DFT results

Within DFT-PBEsol, a supported Ti_4 cluster on bare RuAl(110) (most stable structure that is 3D or stands on the surface) is found to have a closest Ti···Ti contact within the cluster of 2.68 Å, a shortest distance to a surface Ru atom of 2.26 Å, a net Bader charge of the cluster of 2.01 e, a sum of the Hirshfeld spin moments of the cluster atoms of 3.4 Bohr magnetons and an E_adh, frozen free-cluster reference (positive = bound) of 12.71 eV.